Computed values

PBEsol ΔSCF on r2SCAN+rVV10 geometries run on α-cristobalite SiO₂(101) slab with single (Q3) silanols at a coverage of 4.9 nm⁻², C atom (in C9H23HfN2O; bonded to 3 H and N; 3.0 Å above the adsorbate-free surface's top heavy atom) of the adsorbed product of the step O-Hf(NEtMe)3* + iPrOH → O-Hf(NEtMe)2(OiPr)* + HNEtMe (earlier: Hf(NEtMe)4 binds at O-H and loses NEtMe as HNEtMe), coverage 0.61 per nm² (remark: not checked against measurements; the product may have lower forms) finished: C 1s core-level shift relative to C bonded to 3 H and one N in gas-phase Hf(NEtMe)4 = 0.26 eV